DFT results

PBEsol ΔSCF on r²SCAN+rVV10 geometries run on hydroxyl-terminated α-Al2O3(0001) at a bridging OH coverage of 15.3 nm⁻², surface Al atom (bonded to 6 O; 1.2 Å below the surface's top heavy atom; one of 7 alike) finished: Al 2p3/2 binding energy shift relative to the substrate peak = 0.28 eV